a shorted capacitor of wurtzite Al0.67Sc0.33N (0001) between Ti-ended TiN(111) electrodes, 8 cation planes thick, ordered alloy with zigzag chains of the rarer cation, rock-salt TiN strained to fit the film, abrupt single-domain model, with 1 N removed and 1 O added for each outermost cation at its top interface, polarized away from the top interface
functional: PBEsol with a finer k-mesh on r2SCAN+rVV10 geometries
remark: not checked against measurements; the electrode is strained by up to 5.6%; includes any change in the interface's reconstruction
change in total energy upon N replacement at the stoichiometric interface, relative to N<sub>2</sub> and O<sub>2</sub> at 0 K, uncorrected: -1.80 eV per N replaced